free-standing rutile (P42/mnm) SnO2(110) slab with 4 cation layers, relaxed in-plane lattice parameters, as-cut surface areas, clean surfaces | PBEsol on r2SCAN+rVV10 geometries (remark: not checked against measurements) | surface energy (mean of both faces): 1.12 J/m² | energy relative to the bulk rutile (P42/mnm) phase: 374.9 meV per cation | magnitude of the difference between its faces' vacuum levels: 0.00 eV
SiHCl3 adsorption complex on clean Mo(110), coverage 0.89 × 10¹⁴ cm⁻², molecular state | vdW-DF2 (remark: the same calculation in r2SCAN+rVV10 missed its lab check; at best metastable, as a reacted form is lower in r2SCAN+rVV10) | adsorption energy (negative if bound): -0.37 eV
Si(111) surface with each topmost Si atom bonded to one H atom, etch step (*Si)SiF3 + HCl(g) → *SiH + SiClF3(g) (HCl breaking the last Si-Si back bond), 1.15 nm² surface cell | r2SCAN+rVV10 (remark: its k-points omit Γ, so the gap may be too wide) | lowest unoccupied level of the slab (after the step, with any gaseous product gone, relative to vacuum): -3.62 eV
aqueous cleavage of the Si-H bond of SiH(SiH3)2-H (a cluster model of silicon) by HO2⁻ (keeping its O-O bond), with 3 extra explicit water molecules and 1 M etchant, via an associative route | ωB97M-V/SMD//B3LYP-D4 (remark: this method missed its lab check) | gas-phase electronic part of the Gibbs energy barrier at 25 °C: -42.1 kJ/mol | continuum solvation part of the Gibbs energy barrier at 25 °C: 70.8 kJ/mol | zero-point part of the Gibbs energy barrier at 25 °C: -2.9 kJ/mol | thermal enthalpy part of the Gibbs energy barrier at 25 °C: -0.5 kJ/mol | entropic (-TΔS) part of the Gibbs energy barrier at 25 °C: 50.4 kJ/mol
OSiO on Al/Rh-terminated RhAl(110) | optB88-vdW//rev-vdW-DF2 (remark: the same calculation in rev-vdW-DF2 missed its lab check) | formation energy (against H2O(g), SiH4(g) and H2(g)): -2.69 eV
gas-phase ion-pair formation e⁻ + AlH3(PMe3) → AlH3⁻ + PMe3⁺ + e⁻ | CCSD(T)//ωB97X-D3(BJ) (remark: not checked against measurements) | thermochemical threshold energy at 0 K: 8.57 eV
gaseous Rh(acac)2, name: bis(acetylacetonato)rhodium | binary-encounter-Bethe (BEB) theory on Hartree-Fock orbitals with an ωB97M-V threshold (remark: not checked against measurements; Hartree-Fock's electronic state may differ from DFT's) | total electron-impact ionization cross section at 8 eV: 0.0366 Å² | total electron-impact ionization cross section at 10 eV: 0.556 Å² | total electron-impact ionization cross section at 12 eV: 1.39 Å² | total electron-impact ionization cross section at 15 eV: 3.58 Å² | total electron-impact ionization cross section at 20 eV: 9.75 Å² | total electron-impact ionization cross section at 30 eV: 20.0 Å²
gaseous BCl2(NEtMe)⁻, doublet, anion of: dichloro(ethylmethylamino)borane | ωB97X-D3(BJ) (remark: the ion is at best metastable) | zero-point energy: 3.167 eV
Co (cobalt) [P63/mmc], free-standing 1.19 nm thick (0001) film, number of atomic layers: 6, T: 300 K, transport axis: [1-100] | DFT-PBEsol (remark: not checked against measurements; a lower magnetic state may have been missed) | ballistic conductance per width (Fermi level shifted by -0.2 eV): 15.7 G₀/nm | ballistic conductance per width (Fermi level shifted by -0.1 eV): 16.6 G₀/nm | ballistic conductance per width (Fermi level shifted by +0.1 eV): 19.2 G₀/nm | ballistic conductance per width (Fermi level shifted by +0.2 eV): 20.0 G₀/nm
O2 as a molecular interstitial in an amorphous oxide with cation composition Ga:Zn = 1:5, void-edge site that at charge 0 holds triplet O2 bound end-on to Zn, O–Zn = 2.49 Å, distal O not bonded to a metal | DFT-HSE06 (remark: a learned potential made the glass; not checked against measurements, and a related check on crystals missed; one site in one model) | effective correlation energy U: 0.08 eV
initially bare bixbyite Y2O3(111) surface at an adsorbed HF coverage of 3.1 nm⁻², removal of one surface atom as YF3(g), 1.94 nm² surface cell | HSE06//r2SCAN+rVV10 (remark: not checked against measurements; an upper bound) | removal energy (at the easiest site found, with any ligands taken from the surface): 6.00 eV
amorphous SiO2 surface model (OH coverage = 4.1 nm⁻²), band of the antisymmetric Si-O stretch of O bonded to two Si (the higher in wavenumber of 2 such; one mode per cell) at the reacting site after the step O-H* + O-SiH3* → (O)2SiH2* + H2 (earlier: SiH3(NiPr2) binds at O-H and loses NiPr2 as HNiPr2), cell area 1.5 nm² | rev-vdW-DF2 (remark: one small patch, and a learned potential made the glass; the product may have lower forms) | mean length of the stretching bonds: 1.642 Å